DFT results

low-density amorphous structure of InGaZnO4 at 5.24 grams per cubic centimetre, O atom (bonded to 1 Ga and 2 Zn; to 1 In, 1 Ga and 1 Zn without the defect; 3.14 Å from the defect) at interstitial H (charge -1; as a hydroxyl; nearest metals Zn at 2.4 Å, Zn at 2.5 Å, Zn at 2.6 Å, In at 3.1 Å and Ga at 3.3 Å) / LAK on r²SCAN geometries (remark: such values missed their lab check; a learned potential made the glass; metals trap two of the electrons, and in HSE06 such forms are almost never as stable as charge +1; includes a lasting rearrangement of the glass) / C_Q (e²qQ/h) of ¹⁷O 5.06 MHz
low quartz (silicon dioxide), Mg at an interstitial site, growth conditions chosen to minimise the dopant's formation energy, Mg chemical potential -1.75 eV referenced to the element / r²SCAN with HSE06 band edges (remark: a lower state may be missing; an unsure finite-size correction; not checked against measurements) / ΔEf(q = +2) with the Fermi energy at the VBM -6.36 eV / defect formation energy at mid-gap 1.43 eV